* φ-Al$_{10}$Mn$_{3}$, silicon substitutional on aluminum (Si$_{\mathrm{Al}}$) (13-fold site), 1/20 substitution: DFT (PBEsol) substitution energy 0.25 eV
* Hf$_{5}$YN$_{6}$ (C2/m), (010) facet, 4.8 Å thin film: DFT (PBEsol) computed band gap 0.00 eV
* Bi$_{2}$Sb$_{4}$Se$_{4}$Te$_{5}$ (P1): r²SCAN+D3(BJ) lattice constant a 4.211 Å, lattice constant b 10.39 Å, lattice constant c 11.13 Å
* TaNb2MoS8 (Pmm2), neutral Nb vacancy (site 1 of 2), 24-atom cell: rVV10 density of states within about 0.4 eV of the Fermi level 0.535 states/eV per atom
* Mo$_{4}$WNb$_{2}$ (R3m), tantalum substitutional on niobium (Ta$_{\mathrm{Nb}}$) (site 1 of 2), 1/8 substitution: r²SCAN+SOC density of states within about 0.4 eV of the Fermi level 0.477 states/eV per atom
* IrWNb$_{6}$ (Amm2), tin substitutional on niobium (Sn$_{\mathrm{Nb}}$) (site 1 of 4), 1/24 substitution: r²SCAN+SOC substitution energy 0.54 eV
* ScSr$_{2}$SbO$_{6}$, (010) film, ~11 Å thick, outermost O replaced by S: HISS+SOC electron affinity 4.88 eV
* MgCd2S3, (10-10) film, about 10 Å thick ({211} on the underlying cubic axes), with Hg for the outermost Cd: N12-SX computed band gap 1.26 eV
* Nb$_{2}$TiZrN$_{4}$ (P3m1), neutral vacancy on the titanium sublattice (V$_{\mathrm{Ti}}$), 32-site supercell: HSE06 hybrid DFT density of states within about 0.4 eV of the Fermi level 0.250 states/eV per atom
* PtGa$_{2}$In$_{6}$O$_{8}$ (Fm$\bar{3}$m): HSE06 hybrid DFT computed widest gap near the Fermi level 1.594 eV, computed gap between filled and empty levels 1.594 eV
* MgNi2IrO6 (R3), Pt substituting for Ni (site 1 of 2), 1 in 8: r²SCAN+rVV10 computed gap between filled and empty levels 0.000 eV
* AlNi$_{2}$Pt$_{6}$ (C2/m), (001) facet, 7.7 Å thin film: r2SCAN meta-GGA net moment 0.31 μB per atom
* Al$_{2}$Cu$_{3}$Ag$_{2}$ (C2/m), (001) facet, 13.8 Å thin film: r2SCAN meta-GGA density of states within about 0.2 eV of the Fermi level 0.253 states/eV per atom
* In$_{2}$PdMg$_{5}$ (I4/mmm): HSE06 hybrid DFT computed band gap 0.00 eV
* Pt$_{3}$IrEu$_{2}$ (R$\bar{3}$m): MACE-MPA-0 (machine-learned potential) shear modulus (Hill average) 55.03 GPa, Young's modulus (Hill average) 145.4 GPa, highest zone-centre vibration of the computed cell 181.2 cm⁻¹, energy of mixing from EuPt2 and EuIr2 in the Fd-3m structure 23.70 meV/atom, Poisson's ratio (Hill average) 0.321, longitudinal speed of sound in a polycrystal 3.683 km/s
* MgScNi4 (F-43m), Zn substituting for Ni, 1 in 16: HSE06 hybrid DFT (remark: doubtful: it includes the strain energy of another functional's geometry) substitution energy -0.22 eV
* Rh$_{4}$CoFe$_{3}$As$_{8}$ (Cm): HSE06 hybrid DFT (remark: doubtful: it includes the strain energy of another functional's geometry) energy of formation -0.23 eV per atom
* AlHf$_{3}$N (Cmcm), molybdenum substitutional on hafnium (Mo$_{\mathrm{Hf}}$) (14-fold site), 1/18 substitution: HSE06 hybrid DFT density of states within about 0.4 eV of the Fermi level 0.364 states/eV per atom
* In$_{4}$CuAu (P4/mmm), (101) facet, 3.7 Å thin film: DFT (PBEsol) surface energy 0.67 J/m²
* ordered Sr$_{0.5}$Ca$_{0.5}$N$_{2}$ (C2): r2SCAN meta-GGA energy of formation -0.61 eV per atom
* Zn$_{4}$Ag$_{3}$Rh (P4/mmm), (110) facet, 8.6 Å thin film: DFT (PBEsol) surface energy 1.31 J/m²
* In$_{2}$Sb$_{4}$Te$_{9}$ (Cm), sheet, 1L nanosheet: r²SCAN+D4 (remark: doubtful) electron affinity 4.58 eV
* ditungsten trinitride (P6$_{3}$/mmc), arsenic substitutional on nitrogen (As$_{\mathrm{N}}$) (3-fold site), 1/24 substitution: r²SCAN+rVV10 density of states within about 0.4 eV of the Fermi level 0.300 states/eV per atom
* ZnRb$_{2}$AsH (P2$_{1}$/m): HSE12s computed band gap 2.19 eV